GGA-PBEsol predicts that O substituting for Cl in Ba2F2BrCl in P4mm (1 in 4) has a substitution energy of 2.91 eV.